First-principles data

[r²SCAN] Ir3Sn4 (space group P-1): volume = 20.2 Å³ per atom
[OFR2] Hf5Al11 (space group P4mm), Zn substituting for Al (site 2 of 7), 1 in 22: density of states within about 0.4 eV of the Fermi level = 0.360 states/eV per atom